compound & symmetry & system & theory & remark & result \\
\hline
monoclinic zirconia & P2$_1$/c, #14 & substitutional Sn on the Zr site (Sn$_\text{Zr}$), minimum-energy configuration at every charge state & HSEsol & the supercell may bias an open shell's anisotropy; not checked against measurements & minimum principal component of the elastic dipole tensor, charge state +1, Fermi level at the valence band maximum (positive for expansion) -2.3 eV; second-largest principal value of the elastic dipole tensor P$_{ij}$ at q = +1 with the Fermi level at the valence band edge (positive sign for expansion) 0.6 eV; maximum principal elastic dipole, charge +1, E$_F$ − E$_{VBM}$ = 0 (positive for expansion) 2.3 eV \\
theta-alumina & C2/m, #12 & substitutional F on the O site (F$_\text{O}$), minimum-energy configuration at every charge state & DFT-r2SCAN & not checked against measurements & minimum principal component of the elastic dipole tensor, charge state -1, Fermi level at the valence band maximum (positive for expansion) -0.9 eV; second-largest principal value of the elastic dipole tensor P$_{ij}$ at q = -1 with the Fermi level at the valence band edge (positive sign for expansion) 7.5 eV; maximum principal elastic dipole, charge -1, E$_F$ − E$_{VBM}$ = 0 (positive for expansion) 18.3 eV \\
3C-SiC & F-43m & B on C's site next to a vacancy of C, in its lowest form at each charge & DD-r2SCAN & not checked against measurements & minimum principal component of the elastic dipole tensor, charge state -1, Fermi level at the valence band maximum (positive for expansion) -5.8 eV; second-largest principal value of the elastic dipole tensor P$_{ij}$ at q = -1 with the Fermi level at the valence band edge (positive sign for expansion) -3.3 eV; maximum principal elastic dipole, charge -1, E$_F$ − E$_{VBM}$ = 0 (positive for expansion) 21.6 eV \\
HfZrO4 & Pc & F on O's site next to W on Hf's site, an ordered alloy, in its lowest form at each charge & DD-r2SCAN & the supercell may bias an open shell's anisotropy; not checked against measurements & minimum principal component of the elastic dipole tensor, charge state -1, Fermi level at the valence band maximum (positive for expansion) 3.0 eV; second-largest principal value of the elastic dipole tensor P$_{ij}$ at q = -1 with the Fermi level at the valence band edge (positive sign for expansion) 7.6 eV; maximum principal elastic dipole, charge -1, E$_F$ − E$_{VBM}$ = 0 (positive for expansion) 11.3 eV \\
α-molybdenum disilicide & I4/mmm, #139 & substitutional Au on the Mo site (Au$_\text{Mo}$) & DFT-PBEsol & not checked against measurements & lowest principal elastic dipole moment (positive sign: defect expands the lattice) 3.7 eV; median of the three elastic dipole tensor eigenvalues (positive when the crystal tends to expand) 10.3 eV; maximum eigenvalue of the elastic dipole tensor P$_{ij}$ (positive = expansive) 10.3 eV \\
monoclinic hafnium oxide & P2$_1$/c, #14 & N interstitial defect (N$_\text{i}$), minimum-energy configuration at every charge state & DFT-r2SCAN & not checked against measurements & minimum principal component of the elastic dipole tensor, charge state +3, Fermi level at the valence band maximum (positive for expansion) 4.2 eV; second-largest principal value of the elastic dipole tensor P$_{ij}$ at q = +3 with the Fermi level at the valence band edge (positive sign for expansion) 11.1 eV; maximum principal elastic dipole, charge +3, E$_F$ − E$_{VBM}$ = 0 (positive for expansion) 17.2 eV \\
zinc-blende SiGe & F-43m & Hg on Si's site, an ordered alloy, in its lowest form at each charge & DD-r2SCAN & the spin is unsure; not checked against measurements & lowest principal value of the force dipole tensor at defect charge q = 0 (positive when it dilates the crystal) 3.2 eV; second-largest principal component of the elastic dipole tensor for charge state 0 (positive if the defect expands the lattice) 3.2 eV; highest principal component of the elastic dipole tensor, P$_{max}$ (charge state 0, positive for expansion of the host) 11.3 eV \\
alpha-quartz silica & - & N–F complex (N$_\text{O}$–F$_\text{i}$), minimum-energy configuration at every charge state & DFT-HSE06 & not checked against measurements & lowest principal value of the force dipole tensor at defect charge q = 0 (positive when it dilates the crystal) -0.1 eV; second-largest principal component of the elastic dipole tensor for charge state 0 (positive if the defect expands the lattice) 2.6 eV; highest principal component of the elastic dipole tensor, P$_{max}$ (charge state 0, positive for expansion of the host) 4.6 eV \\